* ordered Hf₀.₅Zr₀.₅ZnGa₂ [I4/mmm], (110) biaxial strain, ε_∥ = +1%, ε_⊥ = 0: DFT (r2SCAN) electronic DOS in a window of about ±0.2 eV centered on the Fermi energy 0.247 states/eV per atom, E(ε) − E(0) 2.651 meV/atom, average in-plane stress (σ_xx + σ_yy)/2 (tensile > 0) 2.720 GPa
* Pd₂CuSn [P4/mmm], same cell size and shape as Pd₂AgSn: DFT (r2SCAN) electronic DOS in a window of about ±0.2 eV centered on the Fermi energy 0.594 states/eV per atom
* InAl₃BN₅ [Cm]: DFT (r2SCAN) average electron effective mass 0.35 m₀
* CoNi₂Al₃ [P3̄m1]: PBEsol+DMFT largest long-lived d-shell local moment in the paramagnetic state 0.312 Bohr magnetons, max. d-shell μ_inst 1.333 Bohr magnetons, m*/m_band 1.400
* SnPb₃O₆ [R3]: rev-vdW-DF2 V/N 16.6 Å³ per atom
* HfZnMn [I4mm]: DFT (r2SCAN) (remark: doubtful: it relaxed to a cell whose proportions differ from the given one's by over 8%) electronic DOS in a window of about ±0.4 eV centered on the Fermi energy 0.482 states/eV per atom, G_H 66.21 GPa, Young's modulus (Voigt–Reuss–Hill average) 164.7 GPa, max. Γ phonon freq. (computed cell) 215.1 cm⁻¹, maximum atom-resolved spin moment 3.703 Bohr magnetons, ν (Hill average) 0.244
* V₃NP [I4/mcm]: DFT (r2SCAN) electronic DOS in a window of about ±0.2 eV centered on the Fermi energy 0.819 states/eV per atom
* Y₄Ru₄Ga [C2/m]: DFT (r2SCAN) mean first-shell distance at the Ru site 2.796 Å
* ordered WS₀.₇₅Se₁.₂₅ [Pm], -1.6% (001) biaxial strain: MS2 calculated energy gap 1.11 eV
* ordered Rb₂MgSn₀.₅Si₀.₅ [Amm2]: DFT-PBEsol K_0 14 GPa
* Hf3TiRh4Si4 [Cm]: PET-OMAD-S (machine-learned potential) K_0 180 GPa
* NiNbO₃ [R3̄c]: DFT (r2SCAN) V/N 11.1 Å³ per atom